DFT results

formula  system  theory  remark  result
otherwise H-covered Si0.5Ge0.5(001)-2×1  reaction SiHCl3(g) → SiHCl2* + Cl* (dissociative adsorption) at the two atoms of one dimer (bare Si and bare Si), 2.46 nm² cell  ωB97M-V//r2SCAN+rVV10  r2SCAN+rVV10 missed its lab check on barriers; one random arrangement of the alloy  forward reaction barrier from the adsorbed state 0.26 eV; relative energy of the transition state (zero = separated reactants) -0.26 eV; reverse barrier height Eb,rev 2.35 eV; overall activation energy, largest rise from any state to a later one 0.26 eV
a-SiO2 surface with OH coverage of 4.1 nm⁻²  etch step (*O)SiF3 + CF4(g) → *OCF3 + SiF4(g) (CF4 breaking the last Si-O back bond; once the site has reacted with 2 HF), at the Si that starts bonded to F at 1.56, F at 1.57, F at 1.57 and O at 1.60 Å, whose 1.60 Å bond breaks, 1.45 nm² cell  r2SCAN+rVV10  this method missed its lab check on barriers; one patch of a glass that a learned potential made; one site of one small amorphous model; the surface is metastable, as it has a lower form  ΔE‡ relative to the adsorbed reactants 2.78 eV; transition state energy ETS referenced to the free reactants 2.47 eV; ΔE‡_rev (adsorbed products → TS) 2.69 eV; effective barrier (largest energy rise from an earlier to a later state along the pathway, including desorption) 2.78 eV
amorphous HfO2 at zero adsorbate coverage  etch step SOCl2(g) → Cl (on 1 Hf) + SOCl (on 1 Hf and 1 O) (SOCl2 breaking its S-Cl bond), 1.19 nm² cell  r2SCAN+rVV10  not checked against measurements; one patch of a glass that a learned potential made  intrinsic barrier from the adsorbed state 0.32 eV; apparent activation barrier relative to the separated reactants -1.08 eV; transition-state energy relative to the final state, ETS − EFS 1.80 eV
Si(111) covered by 1 ML H (one per top Si atom)  etch step (*Si)2SiF2 + HF(g) + NH3(g) → (*Si)SiF3 + *SiH + NH3(g) (HF breaking the Si-Si back bond, with NH3 as the proton's relay; once the site has reacted with 1 HF), 1.15 nm² cell  HSE06-D3(BJ)//r2SCAN+rVV10  r2SCAN+rVV10 missed its lab check on barriers  Ea (relative to an intermediate) 0.82 eV; apparent activation barrier relative to the separated reactants -0.10 eV; barrier for the reverse step, starting from the adsorbed products 1.13 eV; overall activation energy with desorption included, taken as the largest climb from any state to a later one 0.83 eV
β-Si3N4(0001), surface coverage 6.0 NH2 nm⁻² and 6.0 NH nm⁻²  reaction N-H* + SiH2(NHtBu)2 → N-SiH2(NHtBu)* + tBuNH2 (first ligand exchange), 1.50 nm² cell  ωB97M-V//r2SCAN+rVV10  r2SCAN+rVV10 missed its lab check on barriers  forward reaction barrier from the adsorbed state 1.63 eV; relative energy of the transition state (zero = separated reactants) 0.88 eV; ΔE‡_rev (adsorbed products) 1.94 eV; overall reaction barrier, maximum energy rise from any state to a subsequent state, including product desorption 1.63 eV
hydrogenated amorphous silicon (a-Si:H) containing 10% hydrogen (H12Si108 supercell)  reaction Si-Si + HF → Si-F + H-Si of one molecule with one Si-Si bond, at one 2.37 Å bond picked as typical, with the attacked Si bonded to 4 Si, and the leaving Si to 4 Si at angles of 90°, 96° and 116° to the bond  r2SCAN on r2SCAN+rVV10 geometries  barely checked against measurements; a learned potential made the glass; probably about 0.2 eV too low, to judge by coupled cluster on molecules; the highest of 2 saddles  Ea (from the molecule's lowest state next to the bond) 0.34 eV
hydroxylated wurtzite ZnO(10-10), with 3.0 terminal OH, 3.0 bridging OH and 3.0 H2O per nm²  reaction O-H* + ZrCl4 → O-ZrCl3* + HCl (first ligand exchange), 1.34 nm² cell  ωB97M-V//r2SCAN+rVV10  r2SCAN+rVV10 missed its lab check on barriers; other bonds change too; the saddle may be that of another motion  forward reaction barrier from the adsorbed state 1.41 eV; relative energy of the transition state (zero = separated reactants) -1.08 eV; ΔE‡_rev (adsorbed products) 0.11 eV
clean Ru(0001) surface  reaction C5H14NSi* + H2O → SiMe3(NMe2) + OH* at a full inhibitor layer of (dimethylamino)trimethylsilane (bound by SiMe3(NMe2) → SiC5H14N* + ½ H2; 1.9 per nm²), 1.57 nm² cell  optB88-vdW//r2SCAN+rVV10  r2SCAN+rVV10 missed its lab check on layers' densities and losses  transition-state energy relative to the adsorbed state 0.89 eV; ΔETS (vs. separated reactants) 0.48 eV; reaction energy before product desorption, relative to the separated reactants -0.40 eV; ΔE_rxn (separated reactants → separated products) 0.64 eV; overall energy change from isolated reactants to isolated products (with annealing of the surface) 0.60 eV; energy cost of desorbing the volatile by-product 1.04 eV
bare Pt(111)  reaction RuCp2 → C10H9Ru* + H* (dissociative adsorption), 1.07 nm² cell  r2SCAN+rVV10  this method missed its lab check on barriers; a barrierless path may exist; a higher saddle may lie on the way; a lower path may exist; its electronic state is in doubt; the saddle covers only a later part of the step  activation barrier relative to the start of the reaction pathway 0.77 eV; relative energy of the transition state (zero = separated reactants) -0.99 eV; reverse barrier height Eb,rev 0.46 eV; overall activation energy, largest rise from any state to a later one 0.77 eV
hydroxylated α-Al2O3 substrate, (0001) face, bridging OH site density 15.3 nm⁻²  reaction O-H* + O-Mg(C5H5)* → (O)2Mg* + CpH (later ligand exchange; following O-H* + MgCp2 → O-Mg(C5H5)* + CpH; the grafted Mg is bonded to one O and two OH of the surface), 1.37 nm² cell  rev-vdW-DF2//r2SCAN+rVV10  r2SCAN+rVV10 missed its lab check on barriers  activation energy 0.74 eV; ΔE‡_rev (adsorbed products) 0.08 eV; overall reaction barrier, maximum energy rise from any state to a subsequent state, including product desorption 1.45 eV
Rh(111) with 1.0 Br per nm² on its terrace  etch step *Rh + *Br → RhBr(g) (the Rh is an adatom, and takes Br from the terrace), 0.99 nm² cell  RPBE//r2SCAN+rVV10  not checked against measurements; its electronic state is in doubt; r2SCAN+rVV10's magnetism here may be an artefact  Ea from the initial state of the path 0.13 eV; barrier for the reverse step, starting from the adsorbed products 0.22 eV
F-covered monoclinic ZrO2(-111), 18.0 F atoms/nm²  ligand transfer F* + GeCl4 → Cl* + GeFCl3, which hands Cl to a top Zr atom (originally bonded to 5 F and 3 O), 1.33 nm² cell  RPBE//r2SCAN+rVV10  r2SCAN+rVV10 missed its lab check on barriers; a higher saddle may lie on the way; the starting site has a lower form; the surface is metastable, as it has a lower form  intrinsic barrier from the adsorbed state 1.90 eV; apparent activation barrier relative to the separated reactants 2.24 eV; barrier for the reverse step, starting from the adsorbed products 0.24 eV; overall activation energy with desorption included, taken as the largest climb from any state to a later one 2.24 eV
bare TiN(100)  reaction Ru(tmm)(CO)3 → Ru(tmm)(CO)2* + CO* (Ru(tmm)(CO)3 = tricarbonyl(trimethylenemethane)ruthenium) at a full inhibitor layer of N,N-dimethylaniline (bound by PhNMe2 → C8H10N* + ½ H2; 2.2 per nm²), 1.78 nm² cell  rev-vdW-DF2//r2SCAN+rVV10  not checked against measurements; its electronic state is in doubt  transition-state energy relative to the adsorbed state 2.16 eV
clean (10-10) facet of GaN  etch step *NH + HBr(g) → Br (on 1 Ga) + *NH-H (HBr splitting its H-Br bond; once the site has reacted with 1 HBr), 0.99 nm² cell  r2SCAN+rVV10  not checked against measurements  ΔE‡ relative to the adsorbed reactants 0.43 eV; transition state energy ETS referenced to the free reactants -0.10 eV; back-reaction barrier 1.64 eV
OH-terminated amorphous InGaZnO4 (6.9 OH/nm²)  reaction O-H* + O-WF5* → (O)2WF4* + HF (later ligand exchange; following O-H* + WF6 → O-WF5* + HF; the grafted W is bonded to one O and one OH of the surface), 1.16 nm² cell  RPBE//r2SCAN+rVV10  r2SCAN+rVV10 missed its lab check on barriers; one patch of a glass that a learned potential made  activation energy 0.70 eV; ΔE‡_rev (adsorbed products) 1.25 eV
H-covered Si(001)-2×1, strained by −1.5% in its plane  reaction C (second layer) + Si (top layer) → C (top layer) + Si (second layer) (direct exchange between the top two layers; the two bonded atoms swap places directly, with no adatom or vacancy to help), 2.29 nm² cell  rev-vdW-DF2//r2SCAN+rVV10  not checked against measurements; a spin crossing wasn't calculated; a structure isn't fully relaxed; its electronic state is in doubt  activation energy 2.91 eV; reverse barrier height Eb,rev 3.18 eV